| Formula | Space group | System | Functional | Remark | Substitution energy [eV] |
|---|---|---|---|---|---|
| 312 MAX phase Zr<sub>3</sub>C<sub>2</sub>Sn | - | Mo substitutional on Zr (Mo<sub>Zr</sub>) (3-fold site), 1 out of 18 | PBEsol | doubtful | 1.9 |
| Ga<sub>8</sub>Te<sub>3</sub>Se<sub>4</sub>S | P1 | Bi substitutional on Se (Bi<sub>Se</sub>) (site 3 of 4), 1 out of 8 | r2SCAN+D3(BJ) | - | 2.2 |
| In6Al2P5Sb3 | Pm | Ru substituting for In (site 5 of 6), 1 in 12 | LDA | doubtful: it includes the strain energy of another functional's geometry | 1.5 |
| Ca2RhAl3 | R-3m | Ta substituting for Ca, 1 in 8 | PET-OMat-S (machine-learned potential) | - | 1.0 |
| AuIn3SnSb | Pmm2 | Ge substituting for Sn, 1 in 4 | r2SCAN+D3(BJ)-ATM+SOC | - | 0.2 |
| HfTi<sub>2</sub>Ni<sub>2</sub>Si<sub>3</sub> | Pm | Cu substitutional on Ni (Cu<sub>Ni</sub>) (5-fold site), 1 out of 8 | r2SCAN-L | doubtful: it includes the strain energy of another functional's geometry | 0.7 |
| Ba2PtInO6 | Fm-3m | P substituting for O, 1 in 24 | r2SCAN | - | 5.0 |
| D019 WIr3 | P63/mmc | Zn substituting for Ir, 1 in 18 | PBEsol | - | 1.0 |
| Ba2Pt6GeAs | R-3m | Pb substituting for As, 1 in 4 | r2SCAN | - | 2.2 |
| pyrite PtN<sub>2</sub> | - | Cd substitutional on Pt (Cd<sub>Pt</sub>), 1 out of 16 | r2SCAN | - | 2.6 |
| perovskite YTiO3 | Pnma | P substituting for O (5-fold site), 1 in 24 | r2SCAN | - | 6.3 |
| Zr<sub>5</sub>Te<sub>6</sub> | P-3m1 | Cl substitutional on Te (Cl<sub>Te</sub>) (site 1 of 3), 1 out of 18 | PET-MAD-S 1.6 (machine-learned potential) | - | -0.3 |